## Ti2CN (Pnnm), on the lattice of Zr2CN
LDA results
DOS within ~0.2 eV of E_F: 0.426 states/eV per atom

## MoCu4Al3 (P4/mmm), on the lattice of MoRu4Al3
PBEsol results
DOS within ~0.2 eV of E_F: 0.644 states/eV per atom
electron spin polarization in an energy window around E_F: 20.79 %
maximum local spin moment: 0.376 μB

## Ti2SiC (P4/mmm), +1% uniaxial strain parallel to [100]
HSE06 results
DOS within ~0.2 eV of E_F: 0.103 states/eV per atom
elastic strain energy: 1.148 meV per atom
uniaxial stress σ (positive in tension): 2.788 GPa

## MgLaGe2 (P4/mmm)
PBEsol results
DOS within ~0.2 eV of E_F: 0.491 states/eV per atom
Fermi-surface average of v_F: 6.744 10⁵ m/s
Voigt–Reuss–Hill shear modulus: 39.03 GPa
polycrystalline Young's modulus (Hill): 97.61 GPa
C11: 104.2 GPa
C12: 34.80 GPa

## ScZrRuAu (P4mm), same cell size and shape as ScZrRuRh
LDA results
DOS within ~0.2 eV of E_F: 0.658 states/eV per atom

## Hf2SiO (P6_3/mmc)
WC results
DOS within ~0.2 eV of E_F: 0.287 states/eV per atom

## Zr2CuB2 (Cmmm), on the lattice of Ti2CuB2
TPSS results
DOS within ~0.2 eV of E_F: 0.439 states/eV per atom

## Sc2TeS (R-3m)
r²SCAN+rVV10+SOC results
DOS within ~0.2 eV of E_F: 0.442 states/eV per atom
Fermi-surface average of v_F: 2.888 10⁵ m/s

## Zr3Cu (P4/mmm)
HISS results
DOS within ~0.2 eV of E_F: 0.507 states/eV per atom

## Nb3Co (Pm-3n)
PBEsol results
DOS within ~0.2 eV of E_F: 0.864 states/eV per atom
Voigt–Reuss–Hill shear modulus: 87.95 GPa
polycrystalline Young's modulus (Hill): 231.2 GPa
C11: 394.6 GPa
C12: 113.8 GPa
C44: 63.71 GPa

## PtCuAl2 (Cm)
optB86b-vdW results
DOS within ~0.2 eV of E_F: 0.256 states/eV per atom
Fermi-surface average of v_F: 7.796 10⁵ m/s

## Zr3PdZn2 (P4/mmm)
OFR2 results
DOS within ~0.2 eV of E_F: 0.799 states/eV per atom

## ZrZn3 (Pm-3m)
PBEsol results
DOS within ~0.2 eV of E_F: 0.648 states/eV per atom
Fermi-surface average of v_F: 4.340 10⁵ m/s
Voigt–Reuss–Hill shear modulus: 51.76 GPa
polycrystalline Young's modulus (Hill): 134.1 GPa
C11: 145.7 GPa
C12: 90.81 GPa

## Mo3Rh2Pt (P3m1)
vdW-DF-C09 results
DOS within ~0.2 eV of E_F: 1.058 states/eV per atom

## LuNi (Pm-3m)
r²SCAN+rVV10 results
DOS within ~0.2 eV of E_F: 0.580 states/eV per atom
Fermi-surface average of v_F: 7.155 10⁵ m/s
unscreened plasma energy averaged over polarisation directions: 6.670 eV
mean ρ_0 × λ over crystal directions: 7.725 10⁻¹⁶ Ω m²

## ZrNbMo (I4mm)
PBEsol results
DOS within ~0.2 eV of E_F: 1.208 states/eV per atom
Fermi-surface average of v_F: 3.338 10⁵ m/s
C11: 260.8 GPa
C12: 125.5 GPa
C13: 104.6 GPa
C33: 255.2 GPa